{"compound": "low-density a-InGaZnO4 (ρ = 4.75 g/cm³)", "system": "Zn atom (bonded to 3 O; 3.64 Å from the defect) at an O vacancy (charge 0; the missing O was bonded to 1 In and 1 Ga; nearest metals In at 1.6 Å, Ga at 1.6 Å, In at 3.2 Å, Zn at 3.6 Å and Ga at 3.8 Å)", "method": "LAK on r2SCAN geometries", "remark": "such values missed their lab check; a learned potential made the glass", "C_Q(⁶⁷Zn) [MHz]": 51.5}